First-principles data

With mTASK, we obtain for an iodine-for-sulfur substitution in Cu2 S2 Se2 Si1 Zn1 (C2) (1/8 substitution) a calculated HOMO-LUMO energy gap ΔEHL of 1.002 eV.
With optB88-vdW, we obtain for a gallium-for-mercury substitution (site 1 of 2) in magnesium mercury telluride (MgHg3Te4) (I-42m) (1/12 substitution) a calculated HOMO-LUMO energy gap ΔEHL of 0.000 eV.
Calculations on a cobalt-for-niobium substitution in niobium aluminum carbide (Nb3Al2C) (P4132) (1/12 substitution) with GGA-PBEsol yield a calculated HOMO-LUMO energy gap ΔEHL of 0.000 eV.
Calculations on a neutral Te vacancy (site 1 of 3) in SnGeSeTe (P3m1) (48-atom cell) with r2SCAN meta-GGA yield a calculated HOMO-LUMO energy gap ΔEHL of 0.079 eV.
Calculations on V substituting for Zr in a sheet of ZrS2 (25% V) with r2SCAN meta-GGA yield a calculated HOMO-LUMO energy gap ΔEHL of 0.000 eV.
Calculations on Sb substituting for S (site 2 of 2) in Sc2S3 (Fddd) (1 in 24) with AM05 yield a calculated HOMO-LUMO energy gap ΔEHL of 0.000 eV.
Calculations on a neutral P vacancy (site 2 of 6) in GaAl6P6As (R3m) (42-atom cell) with SOGGA yield a calculated HOMO-LUMO energy gap ΔEHL of 0.000 eV.
With r2SCAN meta-GGA, we obtain for a cadmium-for-bismuth substitution (site 1 of 2) in Bi2 Ge1 Mn1 S6 (R3) (1/6 substitution) (remark: not the ground state; doubtful: the moment doesn't fit the electron count, so bands are partly filled on this k-mesh) a calculated HOMO-LUMO energy gap ΔEHL of 0.000 eV.
Calculations on an iridium-for-silver substitution in monoclinic silver(I) carbonate (x_Ir = 25%) with HSE06 hybrid DFT yield a calculated HOMO-LUMO energy gap ΔEHL of 0.000 eV.
With r2SCAN meta-GGA, we obtain for a chlorine-for-selenium substitution (site 3 of 3) in Cd2 Hg3 Se3 Te2 (Cm) (1/9 substitution) a calculated HOMO-LUMO energy gap ΔEHL of 0.000 eV.
With r²SCAN+D3(BJ), we obtain for P substituting for N in Ta3Zn2N (P4132) (1 in 4) a calculated HOMO-LUMO energy gap ΔEHL of 0.000 eV.
With BEEF-vdW, we obtain for a neutral molybdenum antisite on the selenium site (next to 2 Mo and 1 W) in Mo1 S2 Se2 W1 (Pmm2) (simulation box of 24 atoms) a calculated HOMO-LUMO energy gap ΔEHL of 0.000 eV.